{"formula": "silanol-terminated SiO2(101) in the α-cristobalite structure, αOH = 4.9 OH/nm² (single silanols only)", "case": "reaction O-AlMe(OiPr)* + O → O-Al(OiPr)(CH2)* + OH (hydrogen abstraction by a radical; following O-H* + AlMe2(OiPr) → O-AlMe(OiPr)* + CH4; the grafted Al is bonded to one O and one OH of the surface), 1.63 nm² surface cell", "xc": "HSE06-D3(BJ)//r2SCAN+rVV10", "remark": "not checked against measurements", "adsorption energy before reaction (negative if bound) [eV]": -0.04, "energy change on going from the separated reactants to the separated products [eV]": -0.07, "reaction energy from separated reactants to adsorbed products, before desorption [eV]": -0.25, "ΔE_des of the gaseous product [eV]": 0.18}
{"formula": "Br-terminated Si(001)-(2×1) except at the reaction site", "case": "reaction SiH2Cl2(g) → SiH2Cl* + Cl* (dissociative adsorption) at the two atoms of one dimer (bare Si and bare Si), 2.36 nm² surface cell", "xc": "HSE06-D3(BJ)//r2SCAN+rVV10", "remark": "not checked against measurements", "adsorption energy before reaction (negative if bound) [eV]": -0.86, "energy of reaction, from isolated reactants to product [eV]": -2.39}